Calculated properties

Formula  Symmetry  Case  Method  Result
monoclinic Al2Ga3P3As2  Cm, #8  Si substitutional on As (next to 3 Al and 1 Ga), 1 in 6  DFT (PBE)  lattice constant a 13.15 Å; unit-cell parameter b 3.938 Å; unit-cell parameter c 9.706 Å; average nearest-neighbor distance at the 4-coordinate dopant site 2.423 Å; lattice volume change on a per-atom basis -0.038 %
(100)-oriented orthorhombic In3PAsSb surface  Imm2, #44  10.9 Å film  r2SCAN meta-GGA  E_surf 0.5 J/m2